{"formula": "TiNb2C2", "sg": "C2/c", "case": "(110) surface, 13.3 Å film", "xc": "HSE06", "work function [eV]": 3.54}